According to r²SCAN, GeSi2O6 in C2 has a shear elastic modulus of 38 GPa and a Young's modulus (Y) of 88 GPa.
According to HSE, chalcopyrite BeGeP2 has a calculated E_gap of 1.6 eV.
According to r²SCAN, TlPaO3 in #221 has an enthalpy of formation of -2.9 eV per atom.
According to HSEsol, BaTa2O6 in #162 has a net magnetic moment μ of 0.0 Bohr magnetons per atom.
At the r²SCAN+U+rVV10 level, Cu(IO3)2 in #4 shows an enthalpy of formation of -0.5 eV per atom. Experimentally, Cu(IO3)2 (phase not stated) has a formation enthalpy of -389.5 kJ/mol (298 K).
At the r²SCAN level, LaAg2Al3 in #191 shows an incompressibility of 90 GPa.
According to r²SCAN, the (110) surface of Sr2RuNbO6 in I4/m has a surface formation energy of 1.3 J m-2.
At the r²SCAN level, K3NaRu2O8 in #164 shows a maximum local moment m_max of 0.78 μ_B, a μ0M of 0.00 T and an energy change from FM to the most stable non-FM ordering of -6 meV per magnetic atom.